First-principles data

Sc3TiIr4 (No. 123), (110) slab, 8.7 Å thick film by BLYP => work function 3.4 eV
CaMg5Se6 (C2/m), (010) surface, 11.7 Å film by HISS+SOC (remark: doubtful: it includes the strain energy of another functional's geometry) => surface energy 0.8 J/m²
Mg2CdTeO6 (No. 146), neutral vacancy on the Te sublattice (V_Te), cell size N_atoms = 40 by revTPSS => total magnetic moment per cell 6 Bohr magnetons, largest single-site spin moment (m_max) 0.702 Bohr magnetons
Co2PdSi2 (No. 127) by DFT (LDA) (remark: doubtful: it includes the strain energy of another functional's geometry) => formation energy from the elements -0.6 eV per atom
CuH (cuprous hydride) (No. 186), (11-20) slab, 8.5 Å thick film by PET-OMAD-S (machine-learned potential) => surface energy 0.5 J/m²
Rb2TeO2F4 (I4/m), (101) surface, 15.3 Å film by SevenNet-l3i5 (machine-learned potential) => surface energy 0.1 J/m²
Nb2TiMoC4 (I-4m2), neutral Ti-on-Nb antisite (site 2 of 2), 32-atom cell, from the pure elements by r2SCAN+SOC => E_f -1.0 eV
Y3PSbAs (No. 12) by BEEF-vdW => mean density of states in a window of roughly ±0.4 eV centred on EF 0.149 states/eV per atom